| compound | system | method | remark | result |
|---|---|---|---|---|
| gas-phase silylation Cu(iPr-amd) + Si2Cl6 → Cu(SiCl3) + SiCl3N(C(CH3)(NCH(CH3)2))(CH(CH3)2) | iPr-amd: N,N'-diisopropylacetamidinate | ωB97M-V//ωB97X-D3(BJ) | - | Eckart tunneling factor at the highest transition state (100 °C) 1; Eckart tunneling factor at the highest transition state (200 °C) 1; Eckart tunneling factor at the highest transition state (300 °C) 1; Eckart tunneling factor at the highest transition state (400 °C) 1 |
| S at the (10-13)[1-210] symmetric tilt grain boundary in hcp Ru | substitutional at Ru site, 2.25 solute atoms/nm² | LAK + Landauer transport | the same calculation in r2SCAN missed its lab check on pure metals' clean boundaries; the solute changed the boundary's structure; may not be converged | specific resistance added to the clean boundary's 0.137 fΩ m²; specific resistance 0.455 fΩ m²; mean electron reflection probability 44.5 %; Landauer conductance per area 0.9777 ×10¹⁵ S/m² |